According to r2SCAN+rVV10, rocksalt Al0.67Sc0.33N co-doped with 4.17% Hf on the cation sublattice and 4.17% C on the anion sublattice (zero stress, one Al30Sc16Hf2C2N46 special quasirandom structure (SQS)) has an average Bader charge of Al of 2.52 e, an average Bader charge of Sc of 1.89 e, an average Bader charge of Hf of 2.33 e, an average Bader charge of N of -2.28 e and an average Bader charge of C of -2.67 e. According to r2SCAN+rVV10, layered hexagonal phase of AlN containing magnesium at 8.33% and hafnium at 8.33% of the cation sites, constrained to stay flat (0% biaxial strain relative to the wurtzite phase's (0001) plane, one Al40Mg4Hf4N48 SQS cell) has an average Bader charge of Al of 2.52 e, an average Bader charge of Mg of 1.70 e, an average Bader charge of Hf of 2.32 e and an average Bader charge of N of -2.44 e. According to r2SCAN+rVV10, sphalerite-type AlN with Ga and Lu occupying 8.33% and 8.33% of the cation sublattice, respectively (zero stress, one Al40Ga4Lu4N48 special quasirandom structure (SQS)) has an average Bader charge of Al of 2.49 e, an average Bader charge of Lu of 1.91 e, an average Bader charge of Ga of 1.61 e and an average Bader charge of N of -2.37 e. At the r2SCAN+rVV10 level, layered hexagonal phase of AlN containing gallium at 4.17% and lanthanum at 4.17% of the cation sites, constrained to stay flat (zero stress, one Al44Ga2La2N48 special quasirandom structure (SQS)) shows an average Bader charge of Al of 2.52 e, an average Bader charge of Ga of 1.70 e, an average Bader charge of La of 1.77 e and an average Bader charge of N of -2.45 e.